formula & space group & theory & static k value \\
\hline
Ag$_2$Zn$_3$F$_8$ & C2/m, No. 12 & r2SCAN & 7.5 \\